Computed values

formula & symmetry & functional & result \\
\hline
monoclinic Ba$_{2}$Cu$_{2}$FeO$_{6}$ & C2/m & r2SCAN+U & resistivity times mean free path along worst axis 169 ×10⁻¹⁶ Ω m²; spin polarisation of current 100 % \\
monoclinic MgInSi & P2$_{1}$/m & r²SCAN & resistivity times mean free path along worst axis 62.0 ×10⁻¹⁶ Ω m² \\
monoclinic MnPt$_{8}$Zn$_{2}$ & C2/m & r²SCAN & resistivity times mean free path along worst axis 21.0 ×10⁻¹⁶ Ω m² \\
orthorhombic MgRhSn$_{2}$ & Cmcm & r²SCAN & resistivity times mean free path along worst axis 25.2 ×10⁻¹⁶ Ω m² \\
orthorhombic La$_{3}$Ag$_{3}$Au & Imm2 & r²SCAN & resistivity times mean free path along worst axis 23.6 ×10⁻¹⁶ Ω m²; spin polarisation of current -22 % \\
monoclinic Cu$_{5}$Se$_{2}$S$_{2}$ & Cm & r²SCAN & resistivity times mean free path along worst axis 40.6 ×10⁻¹⁶ Ω m² \\
monoclinic NiFe$_{2}$Se$_{4}$ & Cm & r²SCAN & resistivity times mean free path along worst axis 43.6 ×10⁻¹⁶ Ω m²; spin polarisation of current 58 % \\
monoclinic La$_{3}$RhGa & C2/m & r²SCAN & resistivity times mean free path along worst axis 40.1 ×10⁻¹⁶ Ω m²; spin polarisation of current -5 % \\
tetragonal Ti$_{2}$Fe$_{2}$CoPtAl$_{2}$ & P$\bar{4}$m2 & r²SCAN & resistivity times mean free path along worst axis 21.8 ×10⁻¹⁶ Ω m² \\
Cr5Pt3 & Cmmm & r²SCAN & resistivity times mean free path along worst axis 14.5 ×10⁻¹⁶ Ω m²; spin polarisation of current 8 % \\
orthorhombic Hf$_{3}$Ir$_{2}$Zn & Cmmm & r²SCAN & resistivity times mean free path along worst axis 18.3 ×10⁻¹⁶ Ω m² \\
monoclinic Hf$_{3}$Ni$_{2}$Pt$_{2}$As$_{4}$ & Pm & r²SCAN & resistivity times mean free path along worst axis 174 ×10⁻¹⁶ Ω m² \\
tetragonal HfZrGa$_{2}$ & I4$_{1}$md & r²SCAN & resistivity times mean free path along worst axis 42.6 ×10⁻¹⁶ Ω m² \\
monoclinic Pd$_{8}$AlP$_{2}$ & C2/m & r²SCAN & resistivity times mean free path along worst axis 20.7 ×10⁻¹⁶ Ω m² \\
Na2Pd2USe4 & C2/m & r²SCAN & resistivity times mean free path along worst axis 488 ×10⁻¹⁶ Ω m² \\
tetragonal Sc$_{2}$Cu$_{3}$Ag & P4mm & r²SCAN & resistivity times mean free path along worst axis 21.8 ×10⁻¹⁶ Ω m² \\